First-principles data

With DFT (PBEsol), we obtain for AgCu2 (space group Cmcm) a density of states within about 0.2 eV of the Fermi level of 0.322 states/eV per atom, a Drude plasma energy (mean over directions) of 8.355 eV and a resistivity times mean free path, ρλ (mean over directions) of 7.611 10⁻¹⁶ Ω m².
With DFT (PBEsol), we obtain for CN2NbV2 (space group Amm2) (on the lattice of NbMo2CN2) a resistivity at 300 K of 49.6 μΩ cm.